Simulation summary

Crystal	Symmetry	System	Method	Elastic strain energy [meV/atom]	Mean in-plane stress σ_∥ (positive = tensile) [GPa]
SnGe₅	C2/m, monoclinic	+0.5% biaxial strain in the (001) plane	DFT-LDA	0.505	0.669